Task: estimate the LDA result for PbGeSe2 in #11.
Answer: V/N 24.6 Å³/atom